Simulation summary

cubic Fe-Ni-Ga compound Fe2NiGa [F-43m, #216] by PET-OMat-S (machine-learned potential) => bulk modulus B 165 GPa
trigonal Ti-Al-Sn compound Ti6AlSn [P-3m1, #164], superlattice with 2/2 periodicity by PET-MAD-S 1.6 (machine-learned potential) => E_form -0.3 eV per atom
Ti2C [I41/amd] by GFN1-xTB (tight binding) => average volume per atom 13 Å3/atom
orthorhombic Ta-Mo-Ir-Rh compound TaMoIrRh [Pmmm, #47] by r2SCAN => E_form -0.4 eV per atom
A15 Mo3Ge [Pm-3n, #223] by PBEsol => electronic DOS in a window of about ±0.4 eV centered on the Fermi energy 0.489 states/eV per atom
hexagonal ordered Cs2.5K0.5As [P-6m2, #187] by HSE06 => theoretical bandgap energy 0.3 eV
Zn2SnPbPBi2Sb [P1], 2 + 2 superlattice by r2SCAN => theoretical bandgap energy 0.0 eV
LaGaSe2 [Pmn21] by r2SCAN => theoretical bandgap energy 1.9 eV
hexagonal LuHBr2 [P6_3/mmc, #194] by PET-OMAD-S+D3(BJ) (machine-learned potential) => average volume per atom 19 Å3/atom
monoclinic Nb-V-Pt compound Nb2V2Pt [P2/m, #10], superlattice with 1/1 periodicity by PBEsol => average volume per atom 15 Å3/atom
Rb2LaReN4 [I-4] by r2SCAN => average volume per atom 22 Å3/atom
tetragonal Sc-Au-Tl compound Sc2AuTl [P4/mmm, #123] by HSE06 => average volume per atom 21 Å3/atom